First-principles data

Q: What does RPBE ΔSCF on r2SCAN+rVV10 geometries give for a surface W atom (bonded to H and 10 W, and to C of the adsorbate; level with the adsorbate-free surface's top heavy atom) beside intact adsorbed MeCHO on bare (110)-oriented tungsten surface (adsorbate coverage of 0.88 per nm²) (remark: its lab check passed, but had no case like this)?
A: The W 4f7/2 BE (vs. EF, one-point calibration to experiment) is 31.26 eV and the W 4f7/2 binding energy shift relative to the substrate peak is -0.13 eV.